Calculated properties

Compound, Symmetry, Functional, ΔHf [eV/atom]
K₂SrO₂, P3̄m1, DFT (PBEsol), -1.70
PrNiC₂, Amm2, MS-B86bl, -0.36